When KGdThTe6 (space group Amm2) is calculated with DFT (r2SCAN), the largest atomic moment is 7.06 μB, the magnetisation is 0.00 T and the lead of parallel spins over the best other order is -1 meV per magnetic atom.
We ran DFT (r2SCAN) on MnNi2 (space group I41/amd) (remark: the magnetic order is undecided) and found that its largest atomic moment is 3.56 μB, its magnetisation is 1.646 T, its size of the spin polarisation at Fermi level is 35 % and its lead of parallel spins over the best other order is 2 meV per magnetic atom.
When MgNi2SbO6 (space group R3) is calculated with r2SCAN+rVV10, the largest atomic moment is 1.51 μB, the magnetisation is 0.00 T and the lead of parallel spins over the best other order is -8 meV per magnetic atom.
We ran DFT (r2SCAN) on Y8CN3 (space group R-3m) and found that its largest atomic moment is 0.16 μB, its magnetisation is 0.00 T, its size of the spin polarisation at Fermi level is 0.00 % and its lead of parallel spins over the best other order is -8 meV per magnetic atom.
When FeCo3Ge (space group Cmcm) is calculated with DFT (r2SCAN), the largest atomic moment is 3.02 μB, the magnetisation is 1.538 T, the size of the spin polarisation at Fermi level is 37 % and the lead of parallel spins over the best other order is 111 meV per magnetic atom.
When V3GaC (space group Pnma) is calculated with DFT (r2SCAN), the largest atomic moment is 0.89 μB, the magnetisation is 0.00 T, the size of the spin polarisation at Fermi level is 0.00 % and the lead of parallel spins over the best other order is -10 meV per magnetic atom.
We ran DFT (r2SCAN) on Mn2Co3Si (space group Cmmm) and found that its largest atomic moment is 3.29 μB, its magnetisation is 1.59 T, its size of the spin polarisation at Fermi level is 72 % and its lead of parallel spins over the best other order is 41 meV per magnetic atom.